Computed values

Q: What does PBEsol on HSE06 geometries give for a vacancy of As next to interstitial H in zinc-blende GaAs (F-43m) (charge -1, spin 1/2, about C1 symmetry, nucleus: As with 4 Ga at 2.44 to 2.48 Å, 2.48 Å from the atom with the most spin) (remark: this charge is never the stable one)?
A: The eQV_zz/h at the ⁷⁵As nucleus is 23.0 MHz and the net unpaired spin inside the atomic Voronoi polyhedron is 0.053 electrons.